First-principles data

Within r2SCAN+rVV10, the neutral chlorine vacancy (site 3 of 3) in triclinic KMnCl₃ (P1̄) (30-atom cell, from the pure elements) (remark: doubtful: it includes the strain energy of another functional's geometry) is found to have an E_form of 4.45 eV. Within r2SCAN, zinc replacing aluminum in cubic Cu₇Al (Fm3̄m) (1 in 4) is found to have an a of 7.218 Å, an average bond length at the dopant site (12 nearest neighbors) of 2.552 Å and a per-atom volume change ΔV/V_0 of -0.289 %. Within r2SCAN, the neutral tin vacancy in monoclinic Ba₂CaSnTe₄ (P2/m) (32-atom cell) is found to have an average nearest-neighbor outward relaxation at the defect site of 0.121 Å and a largest displacement of a host atom of 0.158 Å. Si8CGe7 (Cm) was studied in vdW-DF3-opt2, where its calculated HOMO-LUMO energy gap ΔE_HL equals 0.000 eV.